* Pb3O4 in Pbam: r2SCAN+rVV10 crystallographic density Dx 9.87 g/cc, formation energy ΔEcp relative to the most competing phases 19 meV atom⁻¹, crystal binding energy relative to isolated atoms 4.14 eV per atom [expt.: Pb3O4 (minium, P42/mbc): density = 8.926 g/cm³ (298 K, X-ray density); Pb3O4 (tetragonal, P42/mbc): cohesive energy = 3.3927 eV per atom (0 K)]
* NaLi2Bi in Fm-3m: DFT (r2SCAN) crystallographic density Dx 4.86 g/cc, formation energy ΔEcp relative to the most competing phases -10 meV atom⁻¹, crystal binding energy relative to isolated atoms 2.24 eV per atom